According to PBEsol, a (101)-oriented surface of CoSn2 (I4/mcm) (t_film = 4.1 Å) has an average distance from each atom to its closest neighbor of 2.595 angstrom, a vertical distance between the film's topmost and bottommost nuclei of 2.745 angstrom and a smallest interatomic separation of 2.589 angstrom.
According to PBEsol, a (100)-oriented surface of R-Nb2O5 (C2/m) (t_film = 6.4 Å) has an average distance from each atom to its closest neighbor of 1.851 angstrom, a vertical distance between the film's topmost and bottommost nuclei of 4.568 angstrom and a smallest interatomic separation of 1.791 angstrom.